With r2SCAN on HSE06 geometries, we obtain for a pair made of an In atom occupying a Ga lattice site and a Mn atom occupying a Ga lattice site in alpha-gallium nitride (charge +2, spin 1, about C1 symmetry, nucleus: Ga with 4 N at 1.92 to 2.05 Å, 3.21 Å from the atom with the most spin) (remark: the isotropic part lacks core polarization; in a test radical the isotropic part was over 25% off the all-electron value) a Fermi contact term for ⁶⁹Ga of 26.4 MHz and a dipolar hyperfine coupling T(⁶⁹Ga) (A∥ = A_iso + 2T) of 2.19 MHz.
With DD-PBE0 on HSE06 geometries, we obtain for a vanadium atom occupying a Ga lattice site in cubic gallium arsenide (charge -1, spin 3/2, about C3v symmetry, nucleus: Ga with 4 As at 2.42 to 2.46 Å, 4.15 Å from the atom with the most spin, mean of 3 alike) (remark: the isotropic part lacks core polarization) a Fermi contact term for ⁶⁹Ga of 90.6 MHz and a dipolar hyperfine coupling T(⁶⁹Ga) (A∥ = A_iso + 2T) of 1.14 MHz.
Calculations on a Tc atom occupying a Ga lattice site in β-gallium oxide (charge +3, spin 1/2, on the Ga site with 4 O at a mean 1.84 Å, about Cs symmetry, nucleus: Ga with 6 O at 1.87 to 2.18 Å, 3.35 Å from the atom with the most spin) with DD-PBE0 on HSE06 geometries (remark: the isotropic part lacks core polarization) yield a Fermi contact term for ⁶⁹Ga of 8.96 MHz and a dipolar hyperfine coupling T(⁶⁹Ga) (A∥ = A_iso + 2T) of 1.28 MHz.
Calculations on a Tc atom occupying a Ga lattice site in zinc blende gallium phosphide (charge -1, spin 1/2, about C3v symmetry, nucleus: Ga with 4 P at 2.34 to 2.36 Å, 3.79 Å from the atom with the most spin, mean of 3 alike) with DD-PBE0 on HSE06 geometries (remark: rough, as it's sensitive to the k-mesh; the isotropic part lacks core polarization) yield a Fermi contact term for ⁶⁹Ga of -19.9 MHz and a dipolar hyperfine coupling T(⁶⁹Ga) (A∥ = A_iso + 2T) of -1.37 MHz.
With PBEsol on HSE06 geometries, we obtain for Ga on Al's site next to a vacancy of Al in wurtzite AlN (space group P63mc) (charge 0, spin 3/2, about Cs symmetry, nucleus: Ga with 4 N at 1.92 to 1.95 Å, part of the defect, 3.75 Å from the atom with the most spin) (remark: the isotropic part lacks core polarization) a Fermi contact term for ⁶⁹Ga of -23.9 MHz and a dipolar hyperfine coupling T(⁶⁹Ga) (A∥ = A_iso + 2T) of 1.11 MHz.
Calculations on a pair made of a Ga atom occupying a Hf lattice site and a W atom occupying a Hf lattice site in HfZrO4 (HZO) (space group Pc) (polar orthorhombic phase, Hf and Zr in alternate (001) planes, charge -1, spin 1, about C1 symmetry, nucleus: Ga with 5 O at 1.94 to 2.09 Å, part of the defect, 3.65 Å from the atom with the most spin) with PBEsol on HSE06 geometries (remark: the isotropic part lacks core polarization) yield a Fermi contact term for ⁶⁹Ga of 76.9 MHz and a dipolar hyperfine coupling T(⁶⁹Ga) (A∥ = A_iso + 2T) of 1.17 MHz.